First-principles data

a Si dangling bond (backed by three Si) with N in place of the Si near the interface of nitrided SiO2 on Si(001), 1.4 Å into the Si from interface 1 / DFT-HSE06 (remark: one site in one model; shallow levels aren't counted) / stable charge state throughout the Si band gap 0.00 e